Simulation summary

With r²SCAN+rVV10 with HSE06 band edges, we obtain for an orthorhombic BaPdS2 (110)/tetragonal ZrO2 (101) heterostructure a valence band discontinuity ΔEv (positive if higher in the film) of 3.04 eV and a conduction band discontinuity ΔEc (positive if higher in the film) of -1.45 eV.
Calculations on Fm-3m Na2S(110) on Pnma CaSc2O4(001) with r²SCAN+rVV10 with HSE06 band edges yield a valence band discontinuity ΔEv (positive if higher in the film) of 1.53 eV and a conduction band discontinuity ΔEc (positive if higher in the film) of -0.08 eV.